DFT results

SrAlB₂O₆ in R3̄, at 4 GPa by r2SCAN+rVV10 => calculated energy band gap 0.00 eV
Ni2Pd4Cu3Sn3 in P3m1, at 2 GPa by r2SCAN meta-GGA => change in cell volume -1.241 %
PN2F5 in P1 by HSE06+D3 => calculated minimum direct band gap 10.27 eV
Ti₄IrCo in P4/mmm, +1.2% shear deformation between [100] and [001] by vdW-DF (remark: doubtful) => maximum site-projected spin moment 0.309 Bohr magnetons
CsGeS3 in P-1 by DFT (PBEsol) => mass per unit volume 3.499 g/cc, average distance from each atom to its closest neighbor 2.451 Å, unit-cell parameter a 6.425 Å, unit-cell parameter b 7.130 Å, cell parameter along the c axis 7.579 Å, mean bond length between the Ge site and its 5 nearest neighbours 2.337 Å
SrInCuS2Se in Cmcm by PET-OMat-S (machine-learned potential) => V/N 22.5 Å^3/atom
Ti₆PdSn in R3̄ by optB86b-vdW => calculated energy band gap 0.00 eV
Ag₂SbGaTe₄ in Fmm2 by AM05 => average DOS within approximately ±0.4 eV of the Fermi level 0.188 states/eV per atom
Ag₅Al₄ in P1̄, uniaxial strain ∥ [001]: +1.5% by DFT (PBEsol) => calculated energy band gap 0.00 eV
MgHgSe2 in P-4m2 by DFT (PBEsol) => second-order elastic constant C33 56.09 GPa, second-order elastic constant C44 21.54 GPa, isotropic Poisson ratio (VRH) 0.366, longitudinal sound velocity vl (polycrystalline) 3.447 km/s, polycrystalline transverse sound velocity 1.587 km/s, θD^el 176.2 K
RbYbBr₃ in Pm3̄m by HSE06 hybrid DFT => bulk modulus 23 GPa
CsSrCaO6Cl in R3 by DFT (PBEsol) => E_form -1.21 eV/atom
VWS3Se in P3m1, at 4 GPa by HISS => calculated energy band gap 0.00 eV
Ca₂CrAs₃ in P1̄ by r2SCAN meta-GGA (remark: without LO-TO splitting) => maximum zone-center phonon frequency (no LO-TO splitting) 372 cm^-1
Tl₅HF₄ in C2/m, in the Cs₅HF₄ lattice by DFT-LDA => calculated energy band gap 1.69 eV
Mn₃Co₃Al₅Ge in Cmm2 by DFT (PBEsol) => net spin moment 0.53 μB/atom
Pt₆Cu₂Zn in Fmmm by r2SCAN+rVV10 => E_form -0.23 eV/atom
NaInAs in C2/m by DFT (PBEsol) => V/N 24.7 Å^3/atom
Cd₃PbS₂Te₂ in Pm by HSE06 hybrid DFT => calculated energy band gap 0.62 eV
Lu2IrCo in P4/mmm, at 5 GPa by r2SCAN meta-GGA => change in cell volume -3.582 %
Mo2VReTe8 in Imm2, +2% biaxial strain in the (010) plane by r2SCAN+rVV10 => V/N 26.3 Å^3/atom
Mg3BN3 in P4/mmm by PET-MAD-S 1.6 (machine-learned potential) => E_form -1.02 eV/atom
AgAuN₂O₆ in P2, at 8 GPa by DFT (PBEsol) => longest N–X distance (X = first-shell neighbor) 1.287 Å, change in cell volume -13.12 %
HfZr3Sn2As2 in P3m1 by r2SCAN-L => average DOS within approximately ±0.2 eV of the Fermi level 0.729 states/eV per atom
Y₂AgGe₆ in Amm2 by SevenNet-l3i5 (machine-learned potential) => lowest q = 0 optical phonon frequency ν_opt (minus sign if imaginary) -84.09 cm^-1
Co₂Cu₄Al₉ in P3̄m1 by SevenNet-0 (machine-learned potential) => E_form -0.34 eV/atom
CsBe₄As₃ in P4/mmm by mBEEF => CBM effective mass 0.25 mₑ
MgBeZn₂S₄ in I4̄2m by r2SCAN meta-GGA => E_form -1.19 eV/atom
Bi₂Ge₃O₉ in P6₃/m, (112̄0) in-plane biaxial strain of -2.4% by r2SCAN+D3(BJ) => calculated energy band gap 3.60 eV
MnRhCoGe in F4̄3m by r2SCAN meta-GGA => E_form -0.43 eV/atom
MnPt₂Sb in I4/mmm by optB88-vdW => calculated energy band gap 0.00 eV
Ta4RhFe3 in P4/mmm by HSE06 hybrid DFT => net spin moment 0.61 μB/atom